Simulation summary

Ca2BiTaO6 (space group Cmc21); r2SCAN; ⟨q<sub>Bader</sub>⟩(Ca) 1.62 e; ⟨q<sub>Bader</sub>⟩(Bi) 1.89 e; ⟨q<sub>Bader</sub>⟩(Ta) 2.74 e; ⟨q<sub>Bader</sub>⟩(O) -1.31 e
CsSrCrF6 (space group Imma); r2SCAN+U; magnetic moment 0.00 μ_B/atom
LaPdAuGa<sub>2</sub> (space group P4/nmm); r2SCAN; ε<sub>2</sub>^inter(0.5 eV) 74; ε<sub>2</sub>^inter(0.75 eV) 78; ε<sub>2</sub>^inter(1 eV) 41; ε<sub>2</sub>^inter(1.25 eV) 28; ε<sub>2</sub>^inter(1.5 eV) 20; ε<sub>2</sub>^inter(2 eV) 16
Sr<sub>2</sub>SnSbAs (space group P2<sub>1</sub>/m); r2SCAN+rVV10; electron density-of-states effective mass 0.29 mₑ; electron effective density of states (Nc) at 300 K 3.9e+18 per cm³; energy separation to the next conduction band 0.63 eV; hole mass 1.8 mₑ; effective hole mass for density of states calculations 3.1 mₑ; effective density of states at the valence band edge at 300 K 1.4e+20 per cm³
Sr<sub>2</sub>ZnO<sub>2</sub>IBr (space group I4mm); r2SCAN+rVV10; conduction-band effective mass parallel to the ab plane 0.35 mₑ; electron effective mass along c 0.66 mₑ
SrLaON (space group Pbcm); r2SCAN; electric field gradient V<sub>zz</sub> at Sr 1.44 ×10²¹ V/m²; quadrupole asymmetry parameter for strontium 0.39; magnitude of C<sub>Q</sub>(Sr) 10.6 MHz; frequency of the uppermost Sr NQR line 1.75 MHz; electric field gradient V<sub>zz</sub> at La -5.96 ×10²¹ V/m²; quadrupole asymmetry parameter for lanthanum 0.29
Y2Cu4GaGe3 (space group P-4m2); r2SCAN; ε<sub>2</sub>^inter(0.5 eV) 66; ε<sub>2</sub>^inter(0.75 eV) 31; ε<sub>2</sub>^inter(1 eV) 23; ε<sub>2</sub>^inter(1.25 eV) 15; ε<sub>2</sub>^inter(1.5 eV) 14; ε<sub>2</sub>^inter(2 eV) 18
EuIrAgH<sub>6</sub> (space group F-43m); r2SCAN+U; average spin moment per Eu atom including induced moments 7 μB
Ca<sub>2</sub>MnIr<sub>4</sub>Si<sub>3</sub> (space group P-4m2); r2SCAN; Ir–Si nearest-neighbor distance 2.40 Å; Mn–Ir nearest-neighbor distance 2.46 Å; Ca–Ir nearest-neighbor distance 3.14 Å
Ta<sub>2</sub>WTe<sub>4</sub>Se<sub>2</sub> (space group P3m1); r2SCAN+rVV10; electronic density of states at the Fermi level N(E<sub>F</sub>) 0.28 per eV per atom
Al<sub>2</sub>IrO<sub>6</sub> (space group P4<sub>2</sub>/mnm); r2SCAN; electronic density of states at the Fermi level N(E<sub>F</sub>) 0.13 per eV per atom
antiferroelectric NH<sub>4</sub>H<sub>2</sub>PO<sub>4</sub>; r2SCAN+rVV10; electric field gradient V<sub>zz</sub> at N 0.65 ×10²¹ V/m²; quadrupole asymmetry parameter for nitrogen 0.84; magnitude of C<sub>Q</sub>(N) 0.322 MHz; frequency of the uppermost N NQR line 0.309 MHz; electric field gradient V<sub>zz</sub> at P -3.71 ×10²¹ V/m²; quadrupole asymmetry parameter for phosphorus 0.79